Computed values

* Sc₂Sn₃N₄ [#164]: rSCAN cell volume per atom 14.5 A^3/atom
* MnBi₂Ta₂O₉ [#36]: PBE+U lattice constant a 25.39 Å, unit cell dimension b 5.393 Å, length of lattice vector c 5.492 Å
* Zn2SnGeAsSb3 [P1], at 1.5 GPa: PBEsol density of states N(E) averaged over approximately EF ± 0.2 eV 0.026 states/eV per atom
* Cs2CeCl6 [Fm-3m]: HSE06 (remark: doubtful) hole effective mass mh* harmonically averaged over directions 2.457 m₀
* NaCd₂GaO₄ [#121]: PBEsol lowest q = 0 optical phonon frequency ν_opt (minus sign if imaginary) 92.36 cm^-1
* CaScTl6 [P4/mmm]: PET-OMat-S (machine-learned potential) ΔHf -0.18 eV per atom
* SrNb₂S₆ [#162]: HSE06 theoretical minimum direct band gap 1.855 eV, median optical excitation energy 3.910 eV
* HfV₄Mo [#65]: r2SCAN Debye temperature ΘD from the average sound velocity 357.8 K